{"compound": "Al5P2AsSb2", "space_group": "No. 9", "method": "GGA-PBEsol", "remark": "doubtful: it relaxed to a cell whose proportions differ from the given one's by over 8%", "E_form [eV/atom]": -0.3}
{"compound": "MnAuHf", "space_group": "No. 107", "method": "LDA", "remark": "not the ground state; doubtful: it includes the strain energy of another functional's geometry", "E_form [eV/atom]": -0.1}
{"compound": "LiGaS2 (lithium gallium disulfide)", "space_group": "No. 38", "method": "GGA-PBEsol", "E_form [eV/atom]": -0.9}
{"compound": "AlZnPSe", "space_group": "No. 160", "method": "GGA-PBEsol", "ε(0)": 10}
{"compound": "RhZr8", "space_group": "No. 139", "method": "r²SCAN", "density [g/cm^3]": 7.111, "average nearest-neighbor distance [Å]": 2.966, "lattice parameter a [Å]": 10.85, "c lattice constant [Å]": 3.304, "⟨dNN⟩ (Zr site, 14-fold coordination) [Å]": 3.257}
{"compound": "Mn2SeTe", "space_group": "No. 59", "method": "HSE", "remark": "not the ground state", "net spin moment [Bohr magnetons per atom]": 2.5}
{"compound": "RhCrV2Ta2", "space_group": "No. 8", "method": "PET-OMat-S (machine-learned potential)", "speed of sound (shear waves, polycrystal) [km/s]": 2.537, "Debye temperature derived from elastic moduli [K]": 344.9}
{"compound": "GeSb2Te4 (GST-124)", "system": "nanosheet", "method": "HSE06@PBE", "remark": "doubtful: the k-points may have missed a band edge, or a crossing of bands", "EA [eV]": 4.4}